Computed values

When CaGa2O4 (Fd-3m) (temperature: 300, carriers: electrons, doping: 19) is calculated with DFT (r2SCAN), the electron drift mobility along the second-best axis at T = 300 K from AMSET is 198 cm²/(V s), the polar optical phonon (POP) fraction of intrinsic electron scattering at 300 K is 96 %, the polar optical phonon scattering rate of electrons in the pure crystal at 300 K is 26.3 per ps, the electron drift mobility μ computed using AMSET at a carrier density of 10¹⁹ cm⁻³ and 300 K is 132 cm²/(V s), the AMSET n-type conductivity at 300 K for n = 10¹⁹ cm⁻³ is 211 S/cm and the n-type PF_max at 300 K (AMSET, best axis) is 3.7 μW/(cm K²).